With PET-MAD, by classical dynamics, we obtain for rhombohedral Na<sub>3</sub>PO<sub>4</sub> (R3c) (element: Na, temperature: 800, vacancies: 2) (remark: an upper limit) a log₁₀ D*(Na) (value or upper bound, 800 K, 2% Na vacancies, uMLIP MD) of -5.57 cm²/s and a log₁₀ of the MD-simulated 800 K Na ionic conductivity σ (Na vacancy fraction 2%, universal MLIP, may be an upper limit) of -0.49 S/cm.